{"compound": "TaSe₃(001) on t-HfO₂(100), coincidence cell 3", "method": "r2SCAN+rVV10", "shortest distance across [Å]": 2.97, "interface dipole [eV]": 0.0651}
{"compound": "Mo₃Ge(110) on ZrS₃(001)", "method": "r2SCAN+rVV10", "shortest distance across [Å]": 2.36, "interface dipole [eV]": -0.811}
{"compound": "Au(111) on NaHoS₂(0001)", "method": "r2SCAN+rVV10", "shortest distance across [Å]": 2.91, "interface dipole [eV]": 1.94}
{"compound": "TaC(100) on Rb₂O(100)", "method": "r2SCAN+rVV10", "shortest distance across [Å]": 3.38, "interface dipole [eV]": 2.17}